{"compound": "monoclinic C5H4N2O2", "space_group": "P21/m", "method": "rVV10", "wavenumber of the lowest-lying optical phonon at the Brillouin zone centre (negative if imaginary) [cm⁻¹]": 41.98}
{"compound": "trigonal CsF6MnV", "space_group": "P-31c", "method": "SevenNet-0 (machine-learned potential)", "arithmetic mean of the Voigt and Reuss shear moduli [GPa]": 8.79, "VRH Young's modulus [GPa]": 23.31, "frequency of the highest optical mode at Γ in the computed cell [cm⁻¹]": 472.8, "relative energy vs. P312 ordering [meV per atom]": -0.088, "ν_VRH": 0.326, "longitudinal sound velocity vl (polycrystalline) [km/s]": 3.224}
{"compound": "orthorhombic ReV", "space_group": "Imma", "method": "PBEsol", "DOS within ~0.2 eV of EF [states/eV per atom]": 0.541, "Fermi-surface average of vF [10⁵ m/s]": 5.703}
{"compound": "Co6Sn5Al", "space_group": "Cmmm", "system": "spins alternating (001) planes", "method": "r2SCAN+rVV10", "magnetic moment per atom [μ_B/atom]": 0.00}
{"compound": "L12 Fe3Ga", "method": "revTPSS", "magnetic moment per atom [μ_B/atom]": 1.75}
{"compound": "monoclinic S10SnTi4", "space_group": "C2/m", "method": "r2SCAN+D3(BJ)", "V/N [Å3/atom]": 20.0}
{"compound": "hexagonal NbRuSi", "space_group": "P-62m", "method": "HSE06", "remark": "doubtful: it includes the strain energy of another functional's geometry", "ΔEf [eV atom⁻¹]": -0.81}
{"compound": "monoclinic ClI5K2Na4", "space_group": "C2/m", "system": "shear strain of +1.2% between the [010] and [001] directions", "method": "WC", "electron effective mass m* [mₑ]": 0.32}
{"compound": "trigonal HfS6Se2Sn3", "space_group": "P3m1", "method": "LDA", "remark": "doubtful: it includes the strain energy of another functional's geometry", "ΔEf [eV atom⁻¹]": -0.75}
{"compound": "rhombohedral AlNb2Ru4Ti", "space_group": "R-3m", "system": "ordered, space group R-3m, 100% unlike pairs", "method": "PBEsol", "V/N [Å3/atom]": 14.6}
{"compound": "orthorhombic GePb2Te3", "space_group": "Immm", "system": "in the Sn2GeTe3 lattice", "method": "r²SCAN", "average nearest-neighbour interatomic distance [Å]": 3.053, "⟨d⟩ from the Pb site to its 6 NNs [Å]": 3.176}
{"compound": "orthorhombic Co2Cu3Ni2", "space_group": "Imm2", "method": "MACE-MPA-0 (machine-learned potential)", "arithmetic mean of the Voigt and Reuss shear moduli [GPa]": 75.43, "VRH Young's modulus [GPa]": 196.7, "ν_VRH": 0.304, "longitudinal sound velocity vl (polycrystalline) [km/s]": 5.489, "S-wave velocity of the polycrystalline material [km/s]": 2.913, "Debye temperature from elastic wave velocities [K]": 431.1}
{"compound": "C12H4F4Cl2Se2", "space_group": "P-1", "system": "-1% uniaxial strain along [010]", "method": "r2SCAN+D3(BJ)", "V/N [Å3/atom]": 13.3}
{"compound": "orthorhombic Ag3Ba2Sn3SrY3", "space_group": "Imm2", "system": "(100) in-plane biaxial strain of -1%", "method": "HSE06", "DOS within ~0.4 eV of EF [states/eV per atom]": 0.439, "E_strained − E_unstrained [meV per atom]": 1.387, "avg. in-plane stress (+ = tension) [GPa]": -0.732}
{"compound": "orthorhombic CdHg4SSe3Te", "space_group": "C2221", "system": "(010) in-plane biaxial strain of +1%", "method": "PET-MAD-S 1.6 (machine-learned potential)", "V/N [Å3/atom]": 30.0}
{"compound": "ScNi2Zn", "space_group": "P4/mmm", "system": "on the lattice of TiNi2Zn", "method": "r²SCAN", "DOS within ~0.2 eV of EF [states/eV per atom]": 0.465, "Fermi-surface average of vF [10⁵ m/s]": 4.601, "arithmetic mean of the Voigt and Reuss shear moduli [GPa]": 49.10, "VRH Young's modulus [GPa]": 135.5, "c11 [GPa]": 208.1, "c12 [GPa]": 189.1}